First-principles data

| formula | symmetry | system | functional | atomic volume [Å³/atom] |
|---|---|---|---|---|
| orthorhombic AuCuRb2C4 | Pmmm | under an applied pressure of 1 GPa | MACE-MPA-0 (machine-learned potential) | 24 |
| triclinic NbZrTa8 | P-1 | - | HSE06 | 19 |
| hexagonal Nb5TiN6 | P-62m | - | PBEsol | 10 |
| rhombohedral PtNi3Ba8 | R-3m | - | r2SCAN+rVV10 | 42 |